Calculated properties

r2SCAN+rVV10 gives a surface O atom (bonded to 3 In, and to Si of the adsorbate; 0.3 Å below the adsorbate-free surface's top heavy atom) beside the adsorbed product of the step O-H* + Si2Cl6 → O-Si(SiCl3)Cl2* + HCl (SiCl3 = trichlorosilyl) on hydroxylated bixbyite In2O3(111), with 3.4 bridging OH per nm² (coverage 0.56 per nm²) (remark: the product may have lower forms) a shortest bond length O-In of 2.23 Å, a longest bond length O-In of 2.42 Å and a bond length O-Si (to the adsorbate) of 1.65 Å.